Calculated properties

| crystal | case | theory | remark | quadrupole coupling C_Q of ¹⁷O [MHz] | field-gradient asymmetry η |
|---|---|---|---|---|---|
| a-InGaZnO₄ model prepared by cooling at 3 K/ps | O atom (of a hydroxyl; neighbours Ga at 1.94 Å (which has 4 O), Zn at 2.08 Å (4 O), In at 2.46 Å (5 O); H at 0.979 Å; 0.98 Å from the defect) at interstitial H (charge -1; as a hydroxyl; nearest metals Ga at 2.4 Å, In at 2.4 Å, Zn at 2.4 Å, In at 2.7 Å and Ga at 3.4 Å) | HSE06 on r²SCAN geometries | such values missed their lab check; a learned potential made the glass; metals trap two of the electrons, and in HSE06 such forms are almost never as stable as charge +1; includes a lasting rearrangement of the glass | -5.26 | 0.22 |